Computed values

With mBEEF, we obtain for Sn6Ge5Si (P3m1) a mean density of states in a window of roughly ±0.4 eV centred on E_F of 0.147 states/eV per atom. With r2SCAN+SOC, we obtain for YZnSn (P63/mmc) a mean density of states in a window of roughly ±0.4 eV centred on E_F of 0.174 states/eV per atom.